Simulation summary

crystal, space group, case, theory, calculated energy gap between occupied and unoccupied states [eV]
palladium ditelluride, Pa-3, "neutral Pd vacancy, calculated in a cell of 24 atoms", DFT (PBE), 0.000
antiperovskite OPbSr3, Pm-3m, -, DFT (PBEsol), 0.000
Al3As4In2Sb, Cm, "Se substituting for As (site 4 of 4), 1 of 12 replaced", vdW-DF-cx, 0.000
W3MoS6Se2, P3m1, "neutral W vacancy (site 2 of 3), 36-atom cell", PBE+D3(BJ), 0.000
Ge4Si3Sn, Amm2, "neutral H in an interstitial position, calculated in a cell of 32 atoms", DFT (r2SCAN), 0.000
normal spinel zinc orthostannate, Fd-3m, "N substituting for O, dopant: N, 6.25%", RPBE+D3, 0.000
In4Ga2PNAs4, C222, "S substituting for As (site 2 of 2), 12.5% S", DFT-LDA, 0.000
S7TeW4, P3m1, "Br substituting for S (site 2 of 7), 1 of 21 replaced", r2SCAN+rVV10, 0.000
ε-iron monosilicide, P213, "Co substituting for Fe, dopant: Co, 12.5%", DFT (PBEsol), 0.000
In4As3P, P-43m, -, DFT (PBE), 0.000
Ge7Sn, P3m1, "Bi substituting for Sn, 1 in 4", DFT (PBEsol), 0.000
AlGaSb2, P3m1, "neutral Al vacancy (site 3 of 3), calculated in a cell of 36 atoms", RPBE, 0.000
Mo2S7TeW2, P3m1, "As substituting for S (site 5 of 7), 1 of 21 replaced", rVV10, 0.000
Cd2SSe3Sn2, R3m, -, DFT-LDA, 0.000
silver(III) oxide, Fdd2, "neutral O vacancy (3-fold site), calculated in a cell of 30 atoms", DFT-LDA, 0.000
Hg3S5SeZn3, P3m1, "B substituting for Zn (site 3 of 3), 1 of 9 replaced", HSE06+D3(BJ), 0.000